When an O atom (neighbours Ga at 1.87 Å (which has 4 O), Zn at 1.96 Å (4 O), Zn at 2.04 Å (5 O), Zn at 2.08 Å (4 O)) in amorphous multicomponent oxide with In, Ga and Zn cations in a mole ratio of 5:1:3 (pristine, quenched model 5, 1 eV broadening, energies calibrated against the measured ZnO peak) is calculated with LAK with a full core hole on r2SCAN geometries (remark: such values missed their lab check; a learned potential made the glass), the rising-edge energy at 0.25 Mb in the O K-edge absorption spectrum is 532.60 eV, the normalized first moment of the O K-edge XAS spectrum over 528–548 eV is 538.59 eV, the photon energy of the 1st of 2 absorption maxima at the oxygen K edge is 534.9 eV and the O K-edge XAS peak position (peak 2 of 2) is 545.1 eV.

When Ni on Si's site in zinc-blende SiGe [F-43m] (an ordered alloy, charge +1, spin 1/2, about C3v symmetry, nucleus: Si with 4 Ge at 2.40 Å, 7.86 Å from the atom with the most spin, mean of 3 alike) is calculated with DD-PBE0 on HSE06 geometries (remark: sensitive to the k-mesh; rough, as it's sensitive to the k-mesh; the isotropic part lacks core polarization), the isotropic hyperfine constant a(²⁹Si) is -2.54 MHz and the anisotropic HF interaction constant b for ²⁹Si (defined by A∥ = a + 2b) is -1.18 MHz.

We ran PBE0-D3(BJ)//ωB97X-D3(BJ) on gaseous Ni(CO)3(CNMe) (name: tricarbonyl(methyl isocyanide)nickel) (remark: not checked against measurements) and found that its anion vertical detachment energy (anion consists of loosely bound fragments) is 1.72 eV.

We ran transition-state theory with Eckart tunneling on PW6B95-D3(BJ)//ωB97X-D3(BJ) on the gas-phase ligand-exchange reaction MoBr4 + BCl3 → MoBr3Cl + BBrCl2 (remark: not checked against measurements; one step's saddle wasn't found in DFT) and found that its base-10 logarithm of the limiting high-pressure rate constant k∞ in cm³ molecule⁻¹ s⁻¹ at 100 °C is -17.6, its base-10 logarithm of the limiting high-pressure rate constant k∞ in cm³ molecule⁻¹ s⁻¹ at 200 °C is -16.9, its base-10 logarithm of the limiting high-pressure rate constant k∞ in cm³ molecule⁻¹ s⁻¹ at 300 °C is -16.4 and its base-10 logarithm of the limiting high-pressure rate constant k∞ in cm³ molecule⁻¹ s⁻¹ at 400 °C is -16.0.

When reacted acetylacetone (enol) (turned into C6H11O2 (with CH3 from the slab, on Si)) on amorphous SiO2 (OSiMe3: 2.1 nm⁻², OH: 2.1 nm⁻²) (0.69 nm⁻² coverage) is calculated with r2SCAN on r2SCAN+rVV10 geometries (remark: one small patch, and a learned potential made the glass; the surface is metastable, as it has a lower form; other products may be lower), the ΔE_vac relative to the adsorbate-free surface is 0.16 eV.

When In_i in amorphous HfO2 (q = +1 e, Fermi level in mid-gap, arithmetic mean over the global-minimum sites of the cells) is calculated with PBEsol on r2SCAN geometries (remark: not checked against measurements; a learned potential made the glass), the solution energy with respect to elemental bulk In is 0.92 eV and the dissolution energy with respect to a free In atom is -1.81 eV.

We ran RPBE ΔSCF on r2SCAN+rVV10 geometries on a C atom (in C6O5W; bonded to O and W; one of 5 alike) of reacted W(CO)6 (split into C6O5W (on Al) and O (on Al)) on bare Al(111) slab (0.91 nm⁻² coverage) (remark: its lab check passed, but had no case like this; other products may be lower) and found that its C 1s binding energy (referenced to the Fermi level, calibrated to one measured line) is 285.86 eV.

When a Si vacancy near the interface of HfSiO4 on Si(001) (3.1 Å into the Si from interface 1, the upper (001) face of Si against HfSiO4, at a site bonded to 4 Si) is calculated with TASK (remark: one site in one model; one charge is only metastable; includes a wider rearrangement of the stack; the defect moves or rebonds away from this site; the same calculation in HSE06 missed its lab check), the ε(0/-1) − E_VBM, Si is 1.23 eV.

We ran HSE06 on interstitial Mo in alpha-Al2O3 [R-3c] (charge +1, spin 1/2, about Ci symmetry, nucleus: O with 4 Al at 1.87 to 2.17 Å and 1 Mo at 2.12 Å, 2.12 Å from the atom with the most spin, mean of 2 alike) and found that its principal component of A(¹⁷O) with the smallest absolute value is 3.81 MHz, its principal component of A(¹⁷O) with the second-largest magnitude is 4.93 MHz, its largest-magnitude principal value of the ¹⁷O hyperfine tensor is -12.1 MHz and its core-polarization contribution to the ¹⁷O isotropic hyperfine coupling constant is 3.19 MHz.

When Mg on B's site next to a vacancy of N in BN [F-43m] (charge +1, spin 1/2, about C3v symmetry, nucleus: B with 4 N at 1.55 to 1.57 Å, 2.58 Å from the atom with the most spin, mean of 3 alike) is calculated with r2SCAN on HSE06 geometries, the Voronoi spin population of the atom is 0.003 electrons.

When the reaction of Ga(C2H5)2I with HI to form Ga(C2H5)I2 and C2H6 in the gas phase is calculated with ωB97X-D3(BJ), the r(Ga–C) of the reacting bond in the first reactant is 1.96 angstrom, the MBO of the reacting Ga–C bond in reactant 1 is 1.03, the Hirshfeld partial charge on the Ga atom of the first reactant is 0.46 e, the reacting H-I bond distance in reactant 2 is 1.61 angstrom and the H–I Mayer bond order in the second reactant (reacting bond) is 0.99.

When the reaction Ru(Me-amd)2(CO)2* → Ru(Me-amd)(CO)2* + Me-amd* on Ru(0001) precovered with 3.8 NH per nm² (1.59 nm² cell, Me-amd: N,N'-dimethylacetamidinate) is calculated with harmonic transition-state theory on RPBE//rev-vdW-DF2 (remark: the barrier may be far too high, as the path may not begin at the reactant's lowest pose; DFT didn't follow the whole path; may be too fast, as any rise to the separated fragments isn't counted), the log10 of the probability of reaction per impinging gas molecule at 300 °C, provided the layer does not block it is -17.1.

When wurtzite AlN co-doped with Sr (25% of cation sites) and Ge (25% of cation sites) (no applied stress, one SQS realization with cell contents Al24Sr12Ge12N48) is calculated with LDA (remark: the same calculation in r2SCAN+rVV10 missed its lab check), the thickness-extensional coupling factor squared, k_t² is 2.9 %.

We ran PBEsol on S-for-Co substitution at the Σ3 (112)[1-10] STGB of fluorite-structured CoSi2 (with 0.96 solute atoms per square nanometre) (remark: not checked against measurements) and found that its energy of segregation from the same kind of site in bulk CoSi2 to the most stable site (negative if bound) is -0.51 eV.

When an O atom (bonded to 2 In and 1 Ga; 3.27 Å from the defect) at an O vacancy (charge 0; the missing O was bonded to 1 In and 2 Ga; nearest metals In at 1.5 Å, Ga at 1.8 Å, Ga at 2.5 Å, Ga at 3.0 Å and Ga at 3.6 Å) in amorphous In-Ga mixed oxide with a molar In-to-Ga ratio of 1:1 is calculated with HSE06 on r2SCAN geometries (remark: such values missed their lab check; a learned potential made the glass), the electric quadrupole coupling constant C_Q of the O-17 nucleus is 4.98 MHz.

When Si-Br bond cleavage in Si(SiH3)3-Br (cluster model of halogen-etched Si) by aqueous HF2⁻ (6 extra explicit H2O, [etchant] = 1 M, associative pathway) is calculated with LC-ωPBE-D3(BJ)/SMD//B3LYP-D4 (remark: this method missed its lab check), the free energy of the pre-reaction complex with respect to the isolated reactants at 25 °C is 25.4 kJ/mol, the relative Gibbs energy of TS1 (Si-F formation, 25 °C, separated reactants taken as zero) is 29.0 kJ/mol, the G(adduct intermediate) − G(separated reactants) at 25 °C is -7.1 kJ/mol and the ΔG(separated reactants → product complex) at 25 °C is -17.5 kJ/mol.

We ran binary-encounter-Bethe (BEB) theory on Hartree-Fock orbitals with an ωB97M-V threshold on gaseous Co(O)H (name: hydridooxocobalt) (remark: not checked against measurements) and found that its total electron-impact ionization cross section at 12 eV is 0.118 Å².

When an O atom (bonded to 3 Ga at 1.84 to 2.00 Å) in amorphous In-Ga-Zn oxide (In:Ga:Zn = 3:2:1) (defect-free, quenched sample 3) is calculated with r2SCAN with semicore states (remark: such values missed their lab check; a learned potential made the glass), the electric quadrupole coupling constant C_Q of the O-17 nucleus is 5.54 MHz.

When an O atom (neighbours Ga at 1.82 Å (which has 4 O), Ga at 1.91 Å (5 O), Ga at 1.95 Å (5 O); 3.56 Å from the defect) at an O vacancy holding one H (charge -1; as H on metal; the missing O was bonded to 3 Ga; nearest metals Ga at 1.8 Å, Ga at 1.8 Å, Ga at 2.5 Å, Ga at 3.4 Å and Ga at 3.7 Å) in amorphous Ga-Zn mixed oxide with a molar Ga-to-Zn ratio of 5:1 is calculated with LAK ΔSCF on r2SCAN geometries (remark: not checked against measurements; a learned potential made the glass; metals trap two of the electrons; without the cell's charged background, about 0.2 eV higher per unit of positive charge), the ΔBE(O 1s) relative to the O mean in the defect-free film is -0.27 eV.

We ran RPBE on r2SCAN geometries on cadmium hopping between interstitial positions in molybdenum mononitride (MoN) [Pnma, no. 62] (b < c < a) (remark: not checked against measurements; the perfect host can distort, which makes this less sure) and found that its activation energy for migration in the [010] direction is 2.57 eV, its in-plane migration barrier, (001) plane is 2.78 eV, its Em (3D) is 2.94 eV, its formation energy of the highest transition state for Cd migration, referenced to bulk Cd is 12.92 eV, its energy of the true interstitial relative to the lowest-energy configuration, in which it occupies a host site is 2.33 eV and its interstitial migration energy Em along a path that never takes a substitutional site is 0.80 eV.

When decohesion between adjacent (0001) planes in tin disulfide (SnS2) [P-3m1, no. 164] (1T, cut between planes spaced 3.03 Å apart, S on both fracture faces) is calculated with r2SCAN+rVV10, the cleavage stress σ at an opening of 0.15 Å (unrelaxed) is 0.61 GPa, the cleavage stress σ at an opening of 0.3 Å (unrelaxed) is 0.98 GPa, the cleavage stress σ at an opening of 0.45 Å (unrelaxed) is 1.17 GPa, the cleavage stress σ at an opening of 0.6 Å (unrelaxed) is 1.26 GPa, the cleavage stress σ at an opening of 0.74 Å (unrelaxed) is 1.29 GPa and the cleavage stress σ at an opening of 0.8 Å (unrelaxed) is 1.29 GPa.

We ran r²SCAN on vacancy-compensated Y-doped ZrO2 (monoclinic, P21/c) with 12.5% Y on cation sites and 3.12% vacancies on O sites (polar-phase (001) in-plane lattice, ε∥ = -2%, this phase in its lowest-energy epitaxial orientation, single quasirandom Zr28Y4O62 supercell) (remark: not checked against measurements) and found that its mean static relative permittivity at constant strain is 18.9, its zero-frequency out-of-plane permittivity, strain-clamped, with the long axis along the film normal and an in-plane twofold axis is 16.7, its mean optical dielectric constant is 4.70, its smallest principal value of εr^S (static) is 16.5, its intermediate principal static dielectric constant (strain-clamped) is 19.6 and its maximum principal static dielectric constant, strain-clamped is 20.5.

We ran r²SCAN on an O atom (bonded to 1 Ga and 3 Zn; 2.98 Å from the defect) at an O vacancy (charge 0; the missing O was bonded to 1 Ga and 3 Zn; nearest metals Ga at 1.4 Å, Zn at 1.7 Å, Zn at 1.7 Å, Zn at 2.3 Å and Zn at 3.3 Å) in amorphous multicomponent oxide with In, Ga and Zn cations in a mole ratio of 1:1:2 (remark: not checked against measurements; a learned potential made the glass; with the core hole its sign may differ) and found that its O 1s binding energy shift in the initial-state approximation, relative to the O mean in the pristine film is 0.61 eV and its O 1s binding energy shift in the initial-state approximation, relative to the same atom without the defect is 0.07 eV.

When an O atom (bonded to 1 In and 3 Zn; 3.04 Å from the defect) at an O vacancy holding one H (charge -1; as H on metal; the missing O was bonded to 1 In and 3 Zn; nearest metals Zn at 2.2 Å, Zn at 2.2 Å, Zn at 2.2 Å, In at 2.3 Å and Zn at 2.7 Å) in amorphous In-Zn mixed oxide with a molar In-to-Zn ratio of 1:1 is calculated with HSE06 on r2SCAN geometries (remark: such values missed their lab check; a learned potential made the glass; it may ionize in a larger cell; metals trap two of the electrons, and in HSE06 such forms are almost never as stable as charge +1), the electric quadrupole coupling constant C_Q of the O-17 nucleus is -2.02 MHz.

We ran DD-r2SCAN on the complex formed by hafnium-site barium and hafnium-site tantalum in monoclinic hafnium oxide [P21/c, no. 14] (ground-state configuration in each charge state) (remark: not checked against measurements) and found that its lowest eigenvalue of the elastic dipole tensor in charge state -1, with the Fermi level at the VBM (positive for lattice expansion) is 13.5 eV, its intermediate principal double-force moment of the defect (elastic dipole, positive = expansive), charge -1, Fermi level at the top of the valence band is 23.3 eV and its largest eigenvalue of the defect force-dipole tensor at charge -1, with the Fermi level at the valence band edge (positive when the defect expands the lattice) is 33.6 eV.

When Rh_i in amorphous Sc2O3 (q = +3 e, Fermi level in mid-gap, arithmetic mean over the global-minimum sites of the cells) is calculated with r2SCAN+rVV10 on r2SCAN geometries (remark: not checked against measurements; a learned potential made the glass), the solution energy with respect to elemental bulk Rh is 2.81 eV and the dissolution energy with respect to a free Rh atom is -2.98 eV.

When the reaction Al* + 3 F* + CH4(g) → Al vacancy + AlF2(CH3)(g) + HF(g) at a top Al atom (originally bonded to 6 F) on six-coordinate site of α-AlF3(01-12) (A = 1.92 nm² per surface cell) is calculated with ωB97M-V//r2SCAN+rVV10 (remark: r2SCAN+rVV10 missed its lab check on which materials etch), the overall energy of reaction per atom etched is 7.21 eV.

We ran optB88-vdW//rev-vdW-DF2 on SiCl4(ads) → SiCl3(ads) + Cl(ads) on Si-terminated tetragonal WSi2(112), CO-precovered at 9.6 nm⁻² (lateral cell area: 1.24 nm²) (remark: the same calculation in rev-vdW-DF2 missed its lab check on clean surfaces' barriers; the layer has a lower arrangement that the search missed; the barrier may be too high, as the path starts above the reactants' lowest state; the surface itself rearranges; counts from the reactant's rearranged layer; the top may be too high, as its layer is in a higher form than the reactant's; the search may have missed a lower arrangement of the layer; may include a further rebuilding of the surface; the layer is metastable; the barrier may be too low, as DFT didn't follow the whole path) and found that its energy of the activated complex relative to the reactant in the gas phase is 1.07 eV.

We ran rev-vdW-DF2//r2SCAN+rVV10 on the removal of one surface atom as SrF2(g) on tetragonal SrTiO3(001) (SrO termination), clean at the outset, carrying 14.9 adsorbed HF per nm² (A = 1.21 nm² per surface cell) (remark: not checked against measurements; a rebuilt layer, which a real surface needn't reach; an upper bound) and found that its energy cost of removal at the easiest site found, with any ligands abstracted from the surface is 4.30 eV.

We ran rev-vdW-DF2//r2SCAN+rVV10 on the etch step *Ni + *F → NiF(g) (the Ni is an adatom, and takes F from the terrace) on F-covered Ni(111) (1.2 F atoms per nm² on the terrace) (A = 0.83 nm² per surface cell) (remark: not checked against measurements; a higher saddle may lie on the way) and found that its energy barrier is 0.26 eV and its backward barrier from the adsorbed product state is 0.43 eV.

When mixed H/Cl-terminated Ge(100)-(2×1), made from the one-H-per-dimer-atom surface by replacing 0.8 H per nm² with Cl (A = 1.28 nm² per surface cell) is calculated with RPBE//r2SCAN+rVV10 (remark: r2SCAN+rVV10 missed its lab check on level shifts), the vacuum-level shift ΔE_vac from the unmodified surface, with the slab-interior potential as reference is 0.29 eV.

When wurtzite-phase Zn0.67Mg0.33O in which selenium occupies 4.17% of the anion positions (no applied stress, one SQS realization with cell contents Zn32Mg16O46Se2) is calculated with LDA (remark: the same calculation in r2SCAN+rVV10 missed its lab check), the electronic dielectric constant in the basal plane is 4.23 and the ion-clamped dielectric constant parallel to c is 4.33.